Cd$_{4}$HgS$_{3}$Se$_{2}$ (No. 44), (100) surface, 8.4-Å-thick slab by r²SCAN → electron affinity 4.37 eV
Cs2PbSbH (P21/m), (010) surface, 9.3 Å film by GGA-PBEsol → electron affinity 2.50 eV
HfTeSe$_{4}$, two-dimensional crystal by r²SCAN → electron affinity 4.60 eV
MgZnSe$_{2}$ (No. 31), (100) surface, 8.2-Å-thick slab by HLE17 → electron affinity 4.22 eV